Computed values

r2SCAN meta-GGA run on WMoGe2Si2 [C2/m], (100) surface, 16.0 Å film finished: work function = 4.6 eV
r2SCAN meta-GGA run on trigonal tellurium(0001) slab, t_film = 10.0 Å finished: work function = 4.7 eV [measured: Te (P3121): work function 5 eV (photoelectric)]
DFT (PBEsol) run on D022 CrNi3(100) slab, t_film = 5.2 Å (remark: not the ground state) finished: work function = 4.8 eV
DFT (PBEsol) run on trigonal Cr2NCl(11-20) slab [#156], t_film = 4.7 Å (remark: doubtful) finished: work function = 4.5 eV